Q: What does r²SCAN give for Ba2NdAlO5 (space group P21)?
A: The electron mass (along b) is 0.51 m_e, the electron mass (at 2° from [101]) is 0.54 m_e and the electron mass (along [10−1]) is 0.71 m_e.